Calculated properties

Task: estimate the r2SCAN+U result for Ni2HfGeO6 (R3) (T = 300 K).
Answer: median free path of the heat carriers 110 nm, median group velocity of heat-carrying phonons 3.4 km s⁻¹ and thermal-conductivity-weighted median phonon lifetime 24 ps

Q: What does r²SCAN give for MgHfWO6 (magnesium hafnium tungsten oxide) (P4_2nm) (T = 300 K)?
A: The median free path of the heat carriers is 35 nm, the median group velocity of heat-carrying phonons is 2.9 km s⁻¹ and the thermal-conductivity-weighted median phonon lifetime is 8.3 ps.

Q: What does r²SCAN give for K4CaNp3O12 (potassium calcium neptunium oxide) (Im-3m) (T = 300 K)?
A: The median free path of the heat carriers is 2.0 nm, the median group velocity of heat-carrying phonons is 2.9 km s⁻¹ and the thermal-conductivity-weighted median phonon lifetime is 0.87 ps.

Task: estimate the r²SCAN result for Ca2CuZn2P3 (calcium copper zinc phosphide) (P6_3/mmc) (T = 300 K).
Answer: median free path of the heat carriers 39 nm, median group velocity of heat-carrying phonons 3.1 km s⁻¹ and thermal-conductivity-weighted median phonon lifetime 12 ps